| Compound | System | Functional | Remark | E_onset (O K-edge, σ = 0.25 Mb) [eV] | Centre of gravity of the oxygen K-edge X-ray absorption spectrum over 528–548 eV [eV] | 1st peak energy in O K-XANES (of 2 peaks) [eV] | O K-edge XAS peak position (peak 2 of 2) [eV] |
|---|---|---|---|---|---|---|---|
| InGaZnO4 in the amorphous state | O atom (neighbours Ga at 1.90 Å (which has 5 O), Ga at 1.91 Å (5 O), In at 2.16 Å (6 O), In at 2.26 Å (6 O)), quenched, defect-free, sample ID 8, 1 eV broadening applied, energy calibrant: measured ZnO peak | r2SCAN with a full core hole | such values missed their lab check; a learned potential made the glass | 532.44 | 539.15 | 534.3 | 540.7 |